First-principles data

## Pt12InSn3 (P4/mmm)
r²SCAN results
mean density of states in a window of roughly ±0.4 eV centred on E_F: 0.407 states/eV per atom

## L12 Ni3Mn, Li substitutional on Mn (LiMn), 1 out of 8
r2SCAN+rVV10 results
mean density of states in a window of roughly ±0.4 eV centred on E_F: 0.696 states/eV per atom
near-E_F spin polarization: -30.11 %
net spin magnetic moment per cell: 39.97 μB
highest spin moment of any atom: 3.620 μB

## hexagonal PtTi6Ge2 (P-62m), neutral Ti-site vacancy (VTi) (13-fold site), 27-atom supercell
r2SCAN+SOC results
mean density of states in a window of roughly ±0.4 eV centred on E_F: 1.040 states/eV per atom

## hexagonal GaV2C (P6_3/mmc), Fe substitutional on vanadium (Fe_V), 1 out of 16
GGA-PBEsol results
mean density of states in a window of roughly ±0.4 eV centred on E_F: 0.602 states/eV per atom
near-E_F spin polarization: -0.44 %
highest spin moment of any atom: 0.933 μB

## tetragonal Pt9Mn2Hf (P4/mmm)
HSE results
mean density of states in a window of roughly ±0.4 eV centred on E_F: 0.460 states/eV per atom
near-E_F spin polarization: 9.50 %
highest spin moment of any atom: 4.379 μB

## trigonal In6Ag3Sr2 (P31m)
r2SCAN+D3(BJ) results
mean density of states in a window of roughly ±0.4 eV centred on E_F: 0.396 states/eV per atom

## cubic SnTi3 (Pm-3m)
WC results
mean density of states in a window of roughly ±0.4 eV centred on E_F: 1.468 states/eV per atom

## Heusler SnPd2Sc, Ti substitutional on Sc (TiSc), 1 out of 8
r2SCAN+SOC results
mean density of states in a window of roughly ±0.4 eV centred on E_F: 0.454 states/eV per atom

## Ba2GeBi5 (I4mm), neutral Ge-on-Bi antisite (5-fold site), 32-atom cell
HSE12s results
remark: doubtful: the cells may differ in a second way, such as a distortion that only some of them made, so their differences needn't come from the stated change
mean density of states in a window of roughly ±0.4 eV centred on E_F: 0.420 states/eV per atom

## cubic Cu4IrHf (F-43m), Au substitutional on Ir (AuIr), 1 out of 4
HSE results
mean density of states in a window of roughly ±0.4 eV centred on E_F: 0.433 states/eV per atom

## rhombohedral Ta6C3N (R3), B substitutional on C (BC) (site 3 of 3), 1 out of 12
HISS results
mean density of states in a window of roughly ±0.4 eV centred on E_F: 0.312 states/eV per atom

## orthorhombic Y4C5 (Pbam), P substitutional on C (PC) (site 1 of 3), 1 out of 20
vdW-DF2 results
remark: doubtful: the cells may differ in a second way, such as a distortion that only some of them made, so their differences needn't come from the stated change
mean density of states in a window of roughly ±0.4 eV centred on E_F: 0.353 states/eV per atom

## hexagonal Al3NiTi2 (P6_3/mmc)
DFT-LDA results
mean density of states in a window of roughly ±0.4 eV centred on E_F: 1.032 states/eV per atom
highest spin moment of any atom: 0.000 μB

## rhombohedral Pd2Te3 (R-3m), neutral Te-site vacancy (VTe) (6-fold site), 35-atom supercell
GGA-PBEsol results
mean density of states in a window of roughly ±0.4 eV centred on E_F: 0.548 states/eV per atom

## h-GaTe
HSE06+D3(BJ) results
mean density of states in a window of roughly ±0.4 eV centred on E_F: 0.006 states/eV per atom

## MnFe6Pt2Ni (P4mm), Co substituting for Fe (next to 8 Fe and 4 Ni), 3.33% Co
r²SCAN results
mean density of states in a window of roughly ±0.4 eV centred on E_F: 0.723 states/eV per atom
near-E_F spin polarization: -14.98 %
net spin magnetic moment per cell: 100.7 μB
highest spin moment of any atom: 3.194 μB